Computed values

At the PBEsol+DMFT level, L10 FeNi in P4/mmm (+2.4% uniaxial strain along [001], other dimensions held) shows a largest long-lived d-shell local moment in the paramagnetic state of 2.147 Bohr magnetons and a maximum short-time (τ = 0) d-shell moment of 2.539 Bohr magnetons.
At the PBEsol+DMFT level, V2Sn3Se10 in C2/m shows a largest long-lived d-shell local moment in the paramagnetic state of 1.095 Bohr magnetons, a maximum short-time (τ = 0) d-shell moment of 2.021 Bohr magnetons and a mass enhancement m*/m of 1.949.
According to PBEsol+DMFT, Co<sub>2</sub>GaIr<sub>2</sub>MgTi<sub>2</sub> in P-4m2 has a largest long-lived d-shell local moment in the paramagnetic state of 0.476 Bohr magnetons, a maximum short-time (τ = 0) d-shell moment of 1.565 Bohr magnetons and a mass enhancement m*/m of 1.722.
At the PBEsol+DMFT level, S<sub>2</sub>Se<sub>4</sub>TiZr<sub>2</sub> in P3m1 (+1% (0001) biaxial strain) shows a largest long-lived d-shell local moment in the paramagnetic state of 0.000 Bohr magnetons and a maximum short-time (τ = 0) d-shell moment of 1.440 Bohr magnetons.
At the PBEsol+DMFT level, ZrGa2-type Al<sub>2</sub>Ti (+1.5% (100) biaxial strain) shows a largest long-lived d-shell local moment in the paramagnetic state of 0.127 Bohr magnetons, a maximum short-time (τ = 0) d-shell moment of 1.650 Bohr magnetons and a mass enhancement m*/m of 1.154.
At the PBEsol+DMFT level, Cs<sub>2</sub>I<sub>6</sub>LiV in P-3m1 (+3% [0001] uniaxial strain, lateral dimensions fixed) shows a largest long-lived d-shell local moment in the paramagnetic state of 2.175 Bohr magnetons and a maximum short-time (τ = 0) d-shell moment of 2.429 Bohr magnetons.
According to PBEsol+DMFT, AlC<sub>2</sub>Nb<sub>6</sub>Sn in Fm-3m has a largest long-lived d-shell local moment in the paramagnetic state of 0.238 Bohr magnetons, a maximum short-time (τ = 0) d-shell moment of 1.732 Bohr magnetons and a mass enhancement m*/m of 1.154.
At the PBEsol+DMFT level, MoS<sub>2</sub>Se<sub>2</sub>Ta in R3m shows a largest long-lived d-shell local moment in the paramagnetic state of 0.000 Bohr magnetons, a maximum short-time (τ = 0) d-shell moment of 1.755 Bohr magnetons and a mass enhancement m*/m of 1.007.
At the PBEsol+DMFT level, CoFeGaV in F-43m shows a largest long-lived d-shell local moment in the paramagnetic state of 0.592 Bohr magnetons, a maximum short-time (τ = 0) d-shell moment of 1.801 Bohr magnetons and a mass enhancement m*/m of 1.843.
At the PBEsol+DMFT level, A15 AuNb<sub>3</sub> (uniaxial strain ε = +0.75% along [001]) shows a largest long-lived d-shell local moment in the paramagnetic state of 0.210 Bohr magnetons, a maximum short-time (τ = 0) d-shell moment of 1.757 Bohr magnetons and a mass enhancement m*/m of 1.164.
According to PBEsol+DMFT, AsAuC<sub>2</sub>Mn<sub>4</sub> in P-6m2 has a largest long-lived d-shell local moment in the paramagnetic state of 2.450 Bohr magnetons and a maximum short-time (τ = 0) d-shell moment of 2.911 Bohr magnetons.
According to PBEsol+DMFT, TaMoAsP in Imm2 (+1.5% uniaxial strain along [100]) has a largest long-lived d-shell local moment in the paramagnetic state of 0.071 Bohr magnetons, a maximum short-time (τ = 0) d-shell moment of 1.740 Bohr magnetons and a mass enhancement m*/m of 1.052.
At the PBEsol+DMFT level, AlCoNi<sub>5</sub> in I4mm shows a largest long-lived d-shell local moment in the paramagnetic state of 1.280 Bohr magnetons, a maximum short-time (τ = 0) d-shell moment of 1.749 Bohr magnetons and a mass enhancement m*/m of 2.593.
According to PBEsol+DMFT, BiNiO3 in R3c (+1% uniaxial strain along [0001]) has a largest long-lived d-shell local moment in the paramagnetic state of 0.618 Bohr magnetons, a maximum short-time (τ = 0) d-shell moment of 1.381 Bohr magnetons and a mass enhancement m*/m of 2.631.
At the PBEsol+DMFT level, Ni<sub>3</sub>S<sub>4</sub>Sn in P-43m shows a largest long-lived d-shell local moment in the paramagnetic state of 0.233 Bohr magnetons, a maximum short-time (τ = 0) d-shell moment of 1.048 Bohr magnetons and a mass enhancement m*/m of 1.620.
At the PBEsol+DMFT level, Fe10CoPd in C2/m shows a largest long-lived d-shell local moment in the paramagnetic state of 2.350 Bohr magnetons and a maximum short-time (τ = 0) d-shell moment of 2.644 Bohr magnetons.
According to PBEsol+DMFT, HfMoTe<sub>10</sub>Ti<sub>3</sub> in P3m1 has a largest long-lived d-shell local moment in the paramagnetic state of 0.415 Bohr magnetons, a maximum short-time (τ = 0) d-shell moment of 1.931 Bohr magnetons and a mass enhancement m*/m of 1.170.
At the PBEsol+DMFT level, Co<sub>3</sub>NiRu in Imm2 shows a largest long-lived d-shell local moment in the paramagnetic state of 0.803 Bohr magnetons, a maximum short-time (τ = 0) d-shell moment of 1.621 Bohr magnetons and a mass enhancement m*/m of 1.940.
According to PBEsol+DMFT, HfTe<sub>6</sub>TiV in P3m1 (-0.8% (0001) biaxial strain) has a largest long-lived d-shell local moment in the paramagnetic state of 1.489 Bohr magnetons, a maximum short-time (τ = 0) d-shell moment of 2.301 Bohr magnetons and a mass enhancement m*/m of 2.145.
According to PBEsol+DMFT, Pt5Ni2 in I4/mmm (+0.5% uniaxial strain along [110]) has a largest long-lived d-shell local moment in the paramagnetic state of 0.347 Bohr magnetons, a maximum short-time (τ = 0) d-shell moment of 1.042 Bohr magnetons and a mass enhancement m*/m of 1.415.
At the PBEsol+DMFT level, body-centered cubic Pd shows a largest long-lived d-shell local moment in the paramagnetic state of 0.093 Bohr magnetons, a maximum short-time (τ = 0) d-shell moment of 0.727 Bohr magnetons and a mass enhancement m*/m of 1.216.
According to PBEsol+DMFT, Sr2Mo3O8 in C2/m has a largest long-lived d-shell local moment in the paramagnetic state of 0.109 Bohr magnetons and a maximum short-time (τ = 0) d-shell moment of 1.630 Bohr magnetons.
At the PBEsol+DMFT level, CrFe<sub>4</sub>Rh in F-43m shows a largest long-lived d-shell local moment in the paramagnetic state of 1.387 Bohr magnetons, a maximum short-time (τ = 0) d-shell moment of 2.624 Bohr magnetons and a mass enhancement m*/m of 2.817.
According to PBEsol+DMFT, Mn<sub>2</sub>SnV in P4/mmm has a largest long-lived d-shell local moment in the paramagnetic state of 1.503 Bohr magnetons, a maximum short-time (τ = 0) d-shell moment of 2.446 Bohr magnetons and a mass enhancement m*/m of 3.145.